Computed values

We ran GGA-PBEsol on Lu4N3 (space group I-43m) and found that its magnetization M is 0.00 μB/atom.